DFT results

We ran r²SCAN+rVV10 on LiInSnO4 (space group P4122) and found that its formation energy per atom is -1.95 eV/atom. We ran DFT-r2SCAN on La4PdCu3 (space group Pm) and found that its calculated Eg is 0.00 eV. When titanium diantimonide (space group I4/mcm) is calculated with r²SCAN+rVV10, the mean formation energy of a set of vacancies is 1.91 eV. We ran r²SCAN+rVV10 on the Mg2HgSe3 (33-1) surface (space group Cc) and found that its surface formation energy is 0.51 J/m^2.